Computed values

## PbCd₂SiAs₄ (space group #82)
r2SCAN+rVV10 results
electron density-of-states effective mass: 0.017 m₀
electron effective density of states (Nc) at 300 K: 5.7e+16 cm⁻³
energy separation between the two lowest conduction bands: 1.65 eV
effective hole mass: 0.53 m₀
hole DOS effective mass: 1.5 m₀
valence band effective density of states N_v at 300 K: 4.5e+19 cm⁻³

## Sc-Rh-Al compound Sc₄RhAl₁₂ (space group #229)
r²SCAN results
real relative permittivity (n² − k²) at 633 nm: 3.1
imaginary dielectric function ε_2(633 nm): 26